Computed values

atomic nitrogen on the bare Ag(111) surface (adsorbate loading of 0.87 per nm²) was studied in r2SCAN+rVV10, where its shortest interfacial N-Ag bond, adsorbate N to substrate Ag equals 2.07 angstrom.